| Crystal | Symmetry | System | Functional | Remark | Result |
|---|---|---|---|---|---|
| non-crystalline InGaZnO$_{4}$ formed by cooling at 3 kelvin per picosecond | - | O atom (bonded to 1 Ga and 3 Zn; 3.76 Å from the defect) at interstitial H (charge -1; as a hydroxyl; nearest metals In at 2.5 Å, In at 2.5 Å, In at 2.7 Å, Zn at 2.8 Å and Zn at 2.8 Å) | HSE06 on r2SCAN geometries | such values missed their lab check; a learned potential made the glass; it may ionize in a larger cell; metals trap two of the electrons, and in HSE06 such forms are almost never as stable as charge +1; includes a lasting rearrangement of the glass | C_Q(¹⁷O) 2.60 MHz |
| wurtzite AlN | P63mc | interstitial Si, charge +2 | HSE06 | rough, as a distortion around the defect is nearly unstable | on-site force constant of Si along the softest direction 29.8 eV/Å²; on-site IFC of Si (intermediate axis) 29.8 eV/Å²; on-site force constant of Si along the stiffest direction 32.3 eV/Å² |
| silicon (Si) | - | Al substitutional next to C in an interstitial position, charge 0, spin 1/2, about C2v symmetry, nucleus: Si with 1 C at 1.82 Å and 3 Si at 2.33 to 2.46 Å, 1.82 Å from the atom with the most spin, mean of 2 alike | r2SCAN on HSE06 geometries | - | net spin within the atom's Voronoi cell 0.006 electrons |
| rhombohedral germanium telluride | - | I atom occupying a Te lattice site | DD-RSH-CAM + a hydrogenic model with r2SCAN's band mass | spin-orbit coupling matters here, and is left out; this method missed its lab check | transition level ε(+/0) measured from the VBM 0.55 eV; transition level ε(+/0) measured down from the CBM 0.00 eV |